Computed values

gas-phase dissociation CuCl(vtms) → Cu(vtms) + Cl, vtms: vinyltrimethylsilane; r²SCAN-D4//ωB97X-D3(BJ) (remark: not checked against measurements); bond dissociation energy at 0 K: 5.29 eV
isolated Ga⁰–Y⁰ atom pair, vs. E_cm, classical scattering on the repulsive part of V(r), lowest state found; scalar-relativistic Hartree-Fock (remark: not checked against measurements); diffusion cross-section Q⁽¹⁾ at E = 100 eV: 4.39 Å²; diffusion cross-section Q⁽¹⁾ at E = 300 eV: 2.61 Å²; diffusion cross-section Q⁽¹⁾ at E = 1000 eV: 1.42 Å²; diffusion cross-section Q⁽¹⁾ at E = 3000 eV: 0.753 Å²
reaction CoCl* + H* → Co* + HCl* on Si-terminated CoSi2(111) precovered with 8.1 Cl per nm², surface cell area 1.12 nm²; harmonic transition-state theory on RPBE//rev-vdW-DF2 (remark: the layer rearranges into a higher form than its reference, and a lower one may exist; the surface itself rearranges; only an estimate, as no saddle converged; may be too fast, as any rise to the separated fragments isn't counted); log10 of the forward rate constant in site⁻¹ s⁻¹ at 200 °C and unit coverages: 3.7; log10 of the forward rate constant in site⁻¹ s⁻¹ at 300 °C and unit coverages: 5.4; log10 of the forward rate constant in site⁻¹ s⁻¹ at 400 °C and unit coverages: 6.6
Mo(110)-(2×1)-O (0.5 ML, threefold hollow sites), reaction BuSH → SBu* + H* (by S-H scission, on the surface's metal atoms; BuSH = butanethiol), in-plane cell area 1.12 nm², pressure of the gas 10 Pa; transition-state theory on r²SCAN+rVV10 (remark: this method missed its lab check on sticking probabilities; assumes that the H is carried off; with estimated vibrations); log10 of the site-normalised net rate (s⁻¹) at 150 °C, parallel reactions not considered: 4.4; log10 of the site-normalised net rate (s⁻¹) at 250 °C, parallel reactions not considered: 4.4; log10 of the site-normalised net rate (s⁻¹) at 350 °C, parallel reactions not considered: 4.3; log10 of the site-normalised net rate (s⁻¹) at 450 °C, parallel reactions not considered: 4.3